Computed values

1. amorphous InGaZnO4, Ga atom (bonded to 4 O at 1.83 to 1.94 Å), defect-free, quenched sample 5: LAK on r2SCAN geometries (remark: such values missed their lab check; a learned potential made the glass) quadrupole coupling C_Q of ⁷¹Ga 19.5 MHz
2. Ge(110) with H termination away from the reaction site, reaction SiH2Cl2(g) → SiHCl2* + H* (dissociative adsorption) at two bonded surface atoms (bare Ge and bare Ge), lateral cell area of 1.36 nm²: r2SCAN+rVV10 (remark: not checked against measurements) adsorption energy before reaction (negative if bound) -0.38 eV, reaction energy (from the separated reactants to the product) -1.74 eV
3. bare W(110), O atom (bonded to C and Si, and to W of the surface) of intact adsorbed SiMe3(OMe), coverage 0.88 per nm²: r2SCAN+rVV10 bond length O-C 1.44 Å, bond length O-Si 1.72 Å, bond length O-W (to the surface) 2.30 Å, height above the adsorbate-free surface's top heavy atom 2.4 Å
4. ferroelectric orthorhombic zirconium dioxide, Zr-site Gd (Gd_Zr): hybrid DFT (HSE06) (remark: the host's gap may be too narrow; not checked against measurements; 4f levels left out) transition level above valence band (+1/-1) 0.81 eV, transition level below conduction band (+1/-1) 4.72 eV
5. dissociation of adsorbed N₂H₄ into 2 adsorbed NH₂ on Mo(110): r2SCAN+rVV10//rev-vdW-DF2 (remark: not checked against measurements) reaction energy (each species adsorbed separately) -2.78 eV
6. H atom elimination from CH₄ upon gas-phase electron capture to leave the CH₃⁻ anion: r2SCAN-D4//ωB97X-D3(BJ) (remark: not checked against measurements) thermochemical threshold energy at 0 K 4.38 eV
7. amorphous InGaZnO_x (In/Ga/Zn molar ratio 1/3/2), Ga atom (neighbours O at 1.85, 1.86, 1.91 and 1.94 Å; H at 1.95 Å; nearest metal In at 2.99 Å; 1.92 Å from the defect) at an O vacancy holding one H (charge 0; as H on metal; the missing O was bonded to 2 Ga and 1 Zn; nearest metals Ga at 1.9 Å, Zn at 1.9 Å, Ga at 2.5 Å, Ga at 3.2 Å and In at 3.4 Å): LAK on r2SCAN geometries (remark: not checked against measurements; a learned potential made the glass; the isotropic part lacks core polarization; this form is never the stable one in HSE06) isotropic ⁶⁹Ga hyperfine coupling 77.2 MHz, principal ⁶⁹Ga hyperfine value (smallest in size) 73.0 MHz, principal ⁶⁹Ga hyperfine value (middle in size) 73.0 MHz, principal ⁶⁹Ga hyperfine value (largest in size) 85.8 MHz
8. α-quartz silica [P3₂21, trigonal], vacancy–As complex (V_Si–As_Si), charge 0, spin 1/2, about C1 symmetry, nucleus: As with 4 O at 1.60 to 1.73 Å, part of the defect, 3.85 Å from the atom with the most spin: DD-PBE0 on HSE06 geometries (remark: the isotropic part lacks core polarization) isotropic ⁷⁵As hyperfine coupling a -0.51 MHz, axial ⁷⁵As hyperfine coupling b (A∥ = a + 2b) 0.24 MHz
9. ion-pair process e⁻ + YCl₃(NH₃) → [YCl₃]⁻ + [NH₃]⁺ + e⁻ (gas phase): r2SCAN-D4//ωB97X-D3(BJ) (remark: not checked against measurements) thermochemical threshold energy at 0 K 9.80 eV
10. dissociation of gaseous PtO(OH)₂⁻ into PtO(OH) and OH⁻: ωB97M-V//ωB97X-D3(BJ) (remark: not checked against measurements) dissociation energy at 0 K 3.27 eV
11. monoclinic hafnia [P2₁/c, monoclinic], vacancy–Si complex (V_O–Si_Hf), charge -1, spin 1/2, on the O site with 3 Hf at a mean 2.08 Å, about C1 symmetry, nucleus: O with 3 Hf at 2.04 to 2.14 Å, 2.88 Å from the atom with the most spin: hybrid DFT (HSE06) net p spin on the atom (in its PAW sphere) 0.006 electrons
12. decomposition of adsorbed Al(C₂H₅)Cl to adsorbed AlCl and adsorbed C₂H₅ on Al/Ir-terminated IrAl(110): rev-vdW-DF2 Al-C distance in the transition state (breaking bond) 2.78 Å, magnitude of the transition state's imaginary frequency (rigid slab) 51 cm-1, net Bader charge on the adsorbate in the transition state 0.77 e, zero-point correction to the forward barrier -0.01 eV
13. Si₂₂C₂₂O₃₃H₆₆ supercell representing low-k OSG (SiCOH) with one terminal methyl per Si, one CH4 molecule, in one cell's bottleneck (nearest atom of the empty glass 1.76 Å from its center), at the TS, where the tightest contact is H···H at 2.08 Å: r2SCAN+rVV10 (remark: the glass is a bond-switching model; the gas only turns or shifts at the saddle; a lower path may be missing; the top is approximate, as no saddle converged) harmonic wavenumber of the guest with the glass held still (7th highest mode) 1340 cm-1, harmonic wavenumber of the guest with the glass held still (8th highest mode) 1320 cm-1, harmonic wavenumber of the guest with the glass held still (9th highest mode) 1310 cm-1, harmonic wavenumber of the guest with the glass held still (10th highest mode) 370 cm-1, harmonic wavenumber of the guest with the glass held still (11th highest mode) 320 cm-1, harmonic wavenumber of the guest with the glass held still (12th highest mode) 230 cm-1
14. Si substituting for Al at the coincidence interface of Al-terminated θ-CuAl2(001) with two sheets of graphene, one solute atom per 1.08 nm², matched at 3:20 surface cells, rotated by 15°, graphene strained by 3.5% and -0.4%: RPBE+D4 (remark: not checked against measurements; an idealized interface, with no sites tried inside the graphene) segregation energy from a substitutional site in bulk CuAl2 (negative if bound) (most stable site) -0.10 eV
15. oxygen vacancy near the Al₂O₃/Si(001) interface, Al₂O₃/Si(001) interface 1 (upper Si face), 1.4 Å into the a-Al₂O₃, site coordinated by 2 Al and 1 Si: hybrid DFT (HSE06) (remark: one site in one model) net spin moment (charge state +2) 0.00 μB, shortest distance across the vacancy, Al-Al (charge state +2) 3.05 Å
16. gas-phase reaction AlMeCl2 + NH3 → AlCl2(NH2) + CH4: PBE0-D3(BJ) (remark: not checked against measurements; the barrier from the reactants' complex may be much higher) activation enthalpy at 298 K (one step, from separated reactants) 1.0 kJ/mol, activation entropy at 298 K and 1 bar (one step, from separated reactants) -154 J/(mol K)